{"compound": "GaIr4Y4", "space_group": "C2/m", "system": "neutral vacancy on the iridium sublattice (VIr) (10-fold site), 27-atom cell, from the pure elements", "method": "PET-OMAD-S (machine-learned potential)", "formation energy [eV]": 1.50}
{"compound": "SnZr4Se10", "system": "neutral vacancy on the selenium sublattice (VSe) (site 1 of 5) in a sheet, 30-atom cell, from the pure elements", "method": "HSE06", "remark": "doubtful: it includes the strain energy of another functional's geometry", "formation energy [eV]": 2.77}
{"compound": "Al5Cu7Zr", "space_group": "Cm", "system": "neutral vacancy on the aluminum sublattice (VAl) (next to 4 Al, 6 Cu and 2 Zr), 26-atom cell, from the pure elements", "method": "LDA", "remark": "doubtful: it includes the strain energy of another functional's geometry", "formation energy [eV]": 2.59}
{"compound": "AuPdLa2Mg4", "space_group": "Amm2", "system": "neutral vacancy on the magnesium sublattice (VMg) (next to 2 Au, 5 La, 4 Mg and 1 Pd), 32-atom cell, from the pure elements", "method": "r²SCAN", "formation energy [eV]": 1.48}
{"compound": "CoLa4Cl5", "space_group": "C2/m", "system": "neutral vacancy on the chlorine sublattice (VCl) (site 1 of 3), 30-atom cell, from the pure elements", "method": "SevenNet-l3i5 (machine-learned potential)", "formation energy [eV]": 3.54}
{"compound": "Sc5Te8", "space_group": "C2/m", "system": "neutral vacancy on the scandium sublattice (VSc) (site 1 of 3), 26-atom cell, Sc-rich", "method": "MS1", "remark": "doubtful: it includes the strain energy of another functional's geometry", "formation energy [eV]": 5.09}
{"compound": "Ga2B5P6Sb", "space_group": "R3m", "system": "neutral vacancy on the gallium sublattice (VGa) (4-fold site), 42-atom cell, from the pure elements", "method": "PBEsol", "formation energy [eV]": 1.43}
{"compound": "Ga2Al4N3As3", "space_group": "P3m1", "system": "neutral As-on-N antisite (next to 4 Al), 36-atom cell, from the pure elements", "method": "PBEsol", "formation energy [eV]": 1.06}